Simulation summary

r²SCAN run on PrFe4P12 (Im-3) finished: average atomic basin volume of praseodymium from Bader analysis = 17.0 Å^3, average atomic basin volume of iron from Bader analysis = 10.1 Å^3, average atomic basin volume of phosphorus from Bader analysis = 15.0 Å^3
r2SCAN+rVV10 run on Br5CaCdRb (C2/c) finished: average atomic basin volume of rubidium from Bader analysis = 29.8 Å^3, average atomic basin volume of calcium from Bader analysis = 13.8 Å^3, average atomic basin volume of cadmium from Bader analysis = 21.4 Å^3, average atomic basin volume of bromine from Bader analysis = 43.0 Å^3
r²SCAN run on Ti5Ga2Sb2 (Cmce) finished: average atomic basin volume of titanium from Bader analysis = 12.0 Å^3, average atomic basin volume of gallium from Bader analysis = 21.5 Å^3, average atomic basin volume of antimony from Bader analysis = 30.4 Å^3
r²SCAN run on AlLa2O6Sc (P2_1/c) finished: average atomic basin volume of lanthanum from Bader analysis = 17.5 Å^3, average atomic basin volume of scandium from Bader analysis = 7.8 Å^3, average atomic basin volume of aluminum from Bader analysis = 3.2 Å^3, average atomic basin volume of oxygen from Bader analysis = 12.5 Å^3